Computed values

When Pd3SnO8 (P2/m) (temperature: 300) is calculated with DFT-r2SCAN, the lattice thermal conductivity in its best direction at 300 K by the Boltzmann equation in r2SCAN is 92.14 W/(m K), the mean lattice thermal conductivity with one isotope of each element at 300 K by the Boltzmann equation in r2SCAN is 44.91 W/(m K), the share of the heat-carrying phonons' scattering that is by four-phonon collisions at 300 K by the Boltzmann equation in r2SCAN is 4.3 %, the free path beyond which half of the heat is carried at 300 K by the Boltzmann equation in r2SCAN is 86.6 nm, the lattice thermal conductivity along a at 300 K by the Boltzmann equation in r2SCAN is 6.18 W/(m K) and the lattice thermal conductivity along b at 300 K by the Boltzmann equation in r2SCAN is 92.14 W/(m K). When a (001)-oriented HfTi₂O surface (Cmmm, No. 65) is calculated with DFT-r2SCAN, the work function is 3.6 eV. When NiVOSeBr (Pmmn) is calculated with DFT-r2SCAN, the density is 4.97 g/cm³, the energy above competing phases is 65 meV/atom, the cohesive energy is 4.48 eV/atom and the states at Fermi level is 0.35 per eV per atom. We ran DFT-PBEsol on Zr2BS (P63/mmc) and found that its net moment is 0.0 μB/atom. We ran DFT-r2SCAN on a (401)-oriented Ba₃CaMg₅Bi₆ surface (Cm, No. 8) and found that its surface energy is 0.5 J/m2. We ran derived from the Boltzmann equation for a metal (on r2SCAN's electron-phonon coupling, with PBEsol's spin-orbit correction) on OsIr₃Al₄ (P4/mmm, No. 123) and found that its thermal conductivity of the electrons at 300 K is 198 W/(m K). When KSiB₃ (R-3m, No. 166) is calculated with r2SCAN+rVV10, the volume is 13 Å³/atom. We ran DFT-r2SCAN on CaO2 (P-6m2) and found that its density is 2.88 g/cm³, its energy above competing phases is 212 meV/atom and its cohesive energy is 4.54 eV/atom. As measured, CaO2 (I4/mmm) has a density of 3.23 g/cm³.